formula & space group & functional & result \\
\hline
NpPO$_{4}$Cl & #12 & r2SCAN+U & V$_{zz}$ at the P nucleus 2.15 ×10²¹ V/m²; η of the EFG at P 0.77; V$_{zz}$ at the Cl nucleus 5.77 ×10²¹ V/m²; η of the EFG at Cl 0.76; magnitude of C$_{Q}$(Cl) 11.4 MHz; highest zero-field quadrupole resonance frequency of the Cl nuclei 6.22 MHz \\
ZnRhGe & #129 & DFT-r2SCAN & V$_{zz}$ at the Ge nucleus -2.85 ×10²¹ V/m²; η of the EFG at Ge 0.00; magnitude of C$_{Q}$(Ge) 13.5 MHz; highest zero-field quadrupole resonance frequency of the Ge nuclei 2.25 MHz \\